rVV10 run on rhombohedral S2 Se4 Zr3 (space group No. 146), pressure: 1.5 GPa finished: theoretical band gap = 0.3 eV
hybrid DFT (HSE06) run on orthorhombic Pt1 V2 Zn5 (space group No. 21) finished: theoretical band gap = 0.0 eV